When Mo2SiGe3 (Cm) is calculated with DFT (PBEsol), the transverse speed of sound in a polycrystal is 4.321 km/s and the elastic Debye temperature is 581.8 K. We ran MACE-MPA-0+D3(BJ) (machine-learned potential) on triclinic ZnScGaSeS2Te (P1) and found that its transverse speed of sound in a polycrystal is 1.759 km/s and its elastic Debye temperature is 200.3 K.